First-principles data

When ordered Zr0.75Ti0.25O2 (#25) is calculated with SCAN, the calculated direct gap E_g,dir is 3.257 eV.
When NiCu3Al3 (Cm) is calculated with PET-OMat-S (machine-learned potential), the modulus of rigidity (Hill average) is 41.12 GPa and the VRH Young's modulus is 111.7 GPa.
We ran DFT (PBEsol) on intermetallic Pd5Co3Ni2 (#65) and found that its D(E_F) is 1.427 states/eV per atom, its spin polarization near E_F is -78.74 % and its maximum spin magnetic moment on a single atom is 1.961 Bohr magnetons.
We ran DFT (PBEsol) on Fe5Pt3Ni2 (P4/mmm) (+1.5% uniaxial strain along [100]) and found that its net magnetic moment μ is 1.62 μB per atom.